{"compound": "MgAgZn2Se4", "space_group": "Ama2", "method": "HSE", "electronic DOS in a window of about ±0.4 eV centered on the Fermi energy [states/eV per atom]": 0.332}
{"compound": "Hf2RuAl3", "space_group": "P63/mmc", "system": "+1.2% uniaxial strain along [11-20]", "method": "HSEsol", "theoretical energy band gap [eV]": 0.00}
{"compound": "K2CaCl4", "space_group": "I4/mmm", "method": "PET-MAD-S 1.6+D3(BJ) (machine-learned potential)", "ΔEf [eV per atom]": -2.50}
{"compound": "Sr6TaS8", "space_group": "Fm-3m", "method": "SevenNet-0 (machine-learned potential)", "longitudinal wave velocity of the polycrystalline aggregate [km/s]": 4.502, "polycrystalline transverse sound velocity [km/s]": 2.456, "ΘD (elastic) [K]": 268.0}
{"compound": "KLaSe2", "space_group": "R-3m", "method": "OFR2", "theoretical Eg (direct) [eV]": 2.726}
{"compound": "AuInTe2", "space_group": "I-42d", "method": "GGA-PBEsol", "lowest ω_opt(Γ) (< 0 if imaginary) [cm⁻¹]": 21.88}
{"compound": "rhombohedral silver bismuth selenide", "method": "r2SCAN+rVV10", "strong optical absorption onset E_onset at 10 μm⁻¹ [eV]": 1.590, "reflectance (589 nm) [%]": 59.84, "RI at 589 nm": 6.911, "extinction coefficient k at 589 nm": 2.501, "RI at 193 nm": 1.015, "extinction coefficient k at 193 nm": 1.470}
{"compound": "Ba4SnH10", "space_group": "I4/m", "method": "r²SCAN", "theoretical Eg (direct) [eV]": 1.561}
{"compound": "Zr5Ni2Ag", "space_group": "P-4m2", "method": "SevenNet-0 (machine-learned potential)", "Voigt–Reuss–Hill shear modulus [GPa]": 17.83, "Young's modulus (Voigt–Reuss–Hill average) [GPa]": 50.04, "elastic constant C11 [GPa]": 126.9, "elastic constant C12 [GPa]": 57.18, "elastic constant C13 [GPa]": 62.34, "elastic constant C33 [GPa]": 165.8}
{"compound": "HgSnS2", "space_group": "Amm2", "method": "rev-vdW-DF2", "theoretical energy band gap [eV]": 0.00}
{"compound": "LaNiBi", "space_group": "P6_3/mmc", "method": "PBEsol+DMFT", "largest persistent d-electron local moment in the paramagnet [μB]": 0.046, "largest instantaneous d-shell magnetic moment [μB]": 0.949, "QP mass enhancement": 1.114}
{"compound": "ScNb2Al4", "space_group": "I4/mmm", "system": "at the lattice parameters of LuNb2Al4", "method": "HISS", "theoretical energy band gap [eV]": 0.00}